Simulation summary

Formula & Symmetry & Case & Method & Result & experiment \\
\hline
Cd$_{2}$Zn$_{2}$TeSe$_{3}$ & C2, no. 5 & - & r2SCAN meta-GGA & hydrogenic donor binding energy 14.2 meV; orbit radius of a donor electron in the hydrogenic model 49.0 Å; static permittivity ε$_{s}$ in the screened Coulomb potential of a point charge 10.3 & - \\
Zr$_{3}$WN$_{6}$ & Ia-3, no. 206 & - & r2SCAN meta-GGA & bulk modulus 235 GPa & - \\
Co$_{23}$Rh$_{24}$InAs$_{24}$ & Pm, no. 6 & - & r2SCAN meta-GGA & heat of formation -0.2 eV per atom & - \\
BaCdBi$_{2}$ & I4/mmm, no. 139 & - & r2SCAN meta-GGA & crystallographic density D$_{x}$ 8.07 g/cc; formation energy ΔE$_{cp}$ relative to the most competing phases -13 meV atom⁻¹; cohesive energy 2.58 eV per atom; DOS at the Fermi level 0.15 per eV per atom & density 8.27 g/cm³ (SrZnBi2 type, single crystal, X-ray density, X-ray diffraction) \\
Mg$_{2}$AsN$_{3}$ & Cmc2$_{1}$, no. 36 & - & r²SCAN+rVV10 & magnetic moment per atom 0.0 μ_B/atom & - \\
Bi$_{2}$Si$_{3}$O$_{9}$ & P6$_{3}$/m, no. 176 & - & a fit to the RPA's screening (on r²SCAN's bands) & inverse screening length μ 1.34 Å⁻¹ & - \\
cubic Laves phase LaRu$_{2}$ & - & compare: mixture & RPBE against the same mixture relaxed again & energy above the competing-phase mixture (RPBE) 45 meV atom⁻¹ & - \\
Ti$_{5}$Si$_{2}$Sb & I4/mcm, no. 140 & - & GGA-PBEsol & bulk modulus 138 GPa & - \\
CaTeO$_{3}$ & Pca2$_{1}$, no. 29 & - & r²SCAN+rVV10 & magnetic moment per atom 0.0 μ_B/atom & - \\
La$_{4}$Al$_{3}$O$_{10}$ & I4/mmm, no. 139 & point defect Vac$_\text{O}$[0] & r2SCAN meta-GGA & change in total cell magnetization due to one vacancy 0.00 Bohr magnetons & - \\
Cu$_{16}$Cd$_{8}$Si$_{8}$TeSe$_{24}$S$_{7}$ & Cm, no. 8 & (001) slab & r2SCAN meta-GGA & surface energy per unit area 0.4 J/m² & - \\
B11 TiAu & - & (112) slab & GGA-PBEsol & surface energy per unit area 2.1 J/m² & - \\
Sr$_{3}$Sc$_{2}$O$_{6}$ & I4/mmm, no. 139 & - & HSE06 hybrid DFT & computed E$_{g}$^dir 4.04 eV & - \\
Sr7Pa4HfF44 & P1 & - & r2SCAN meta-GGA & heat of formation -3.7 eV per atom & - \\
TiV$_{8}$W$_{3}$ & P3m1, no. 156 & (01-13) slab & r2SCAN meta-GGA & surface energy per unit area 3.0 J/m² & - \\
Sc4SeS2 & R-3m & - & r2SCAN meta-GGA & elongation of the equilibrium crystal shape 1.13; equilibrium morphology flatness 1; proportion of the equilibrium particle surface occupied by the dominant facet type 97 %; Wulff-averaged surface energy 0.72 J/m²; E$_{f}$ of a 5 nm nanoparticle -1.594 eV per atom; sphericity of the equilibrium crystal shape 0.81 & - \\